First-principles data

r2SCAN meta-GGA predicts that 2H-AuAlO2 has a volume of 11.1 Å³ per atom.
RPA@r2SCAN gives Rh2InSn (P4/mmm) an energy of formation of -0.46 eV per atom.
HSE06 hybrid DFT predicts that MgLa2Y (I-4m2) has a lowest optical phonon at the zone centre (negative if imaginary) of 31.79 cm⁻¹.
PBE0 gives CsBr2 (C2/m) (remark: without LO-TO splitting) a top optical phonon of 249 cm⁻¹.